Compound & Symmetry & System & observed & Theory & Remark & Surface energy [J/m²] \\
\hline
(101̄1)-oriented ilmenite-type potassium metaantimonate surface & - & film thickness 9.1 Å & - & PBEsol+D3 & doubtful: it includes the strain energy of another functional's geometry & 0.98 \\
(110)-oriented NiRu surface & P4/mmm, #123 & film thickness 7.3 Å & - & LDA & doubtful: it includes the strain energy of another functional's geometry & 3.13 \\
C54 TiSi2 & Fddd & (001) surface, 8.6 Å film & - & LDA & doubtful: it includes the strain energy of another functional's geometry & 2.29 \\
(110)-oriented Mo₅As₄ surface & I4/m, #87 & film thickness 20.3 Å & - & GGA-PBE & doubtful: it includes the strain energy of another functional's geometry & 0.96 \\
(100)-oriented MoWSi₄ surface & C2/m, #12 & film thickness 11.7 Å & - & MACE-MPA-0 (machine-learned potential) & - & 2.24 \\
(010)-oriented TiZr₂HfN₂ surface & Amm2, #38 & film thickness 11.4 Å & - & GGA-PBEsol & - & 2.44 \\
(110)-oriented Pb₂TeS surface & P4/mmm, #123 & film thickness 6.3 Å & - & PET-OMat-S (machine-learned potential) & - & 0.05 \\
(100)-oriented Ti₂GeSi₃ surface & C2, #5 & film thickness 6.3 Å & - & vdW-DF-cx & doubtful: it includes the strain energy of another functional's geometry & 2.09 \\
(010)-oriented WNbGe₂Si₂ surface & Cm, #8 & film thickness 4.9 Å & - & GGA-PBEsol & - & 2.34 \\
(010)-oriented monoclinic zirconia surface & P2₁/c, #14 & film thickness 7.8 Å & ZrO2 (monoclinic, P21/c): mean surface energy = 1.9 J/m² (surface enthalpy, derived from experimental data) & rigid-ion Morse (force field) & - & 3.82 \\
K4ZnP2 & R-3m & (11-20) surface, 11.3 Å film & - & GGA-PBE & - & 0.29 \\
(112̄0)-oriented Nb₂SC MAX phase surface & P6₃/mmc, #194 & film thickness 6.5 Å & - & GGA-PBE & doubtful: it includes the strain energy of another functional's geometry & 1.94 \\
zinc-blende AlP & F-43m & (110) surface, 17.5 Å film & - & PET-OMAD-S+D3(BJ) (machine-learned potential) & - & 1.31 \\
(010)-oriented HfY₂SiO₇ surface & Cm, #8 & film thickness 13.8 Å & - & MACE-MPA-0 (machine-learned potential) & - & 1.18 \\
(010)-oriented InNi₂Sb surface & Pmn2₁, #31 & film thickness 18.3 Å & - & GGA-PBEsol & - & 1.23 \\
(010)-oriented Zn₄CaSrP₄ surface & C2/m, #12 & film thickness 8.0 Å & - & PW91 & doubtful: it includes the strain energy of another functional's geometry & 0.81 \\